First-principles data

Q: What does r2SCAN+rVV10 give for ZrHfInLiS₆ (space group C2/c) (anion: S)?
A: The hydrolysis energy (forming H₂S) is -0.87 eV per H₂O.